K₁₄Mg₁₃ZnH₁₆F₂₆ [P4̄2m, no. 111], carriers: holes by HSE06 => m_h* in the lightest direction (HSE06) 0.54 mₑ, assured m*_DOS,h (HSE06) 0.88 mₑ, p-type Fermi surface complexity factor calculated with the HSE06 hybrid functional 1.1, assured p-type complexity factor at the HSE06 level 1.1, minimum same-k energy spacing between the topmost valence band and the next near the valence band maximum in HSE06 2.06 eV
ZrCuZn₂ (3 1 1) [Fm3̄m, no. 225] by r²SCAN (remark: perhaps lowered by a distortion) => γ_surf 1.44 J m⁻²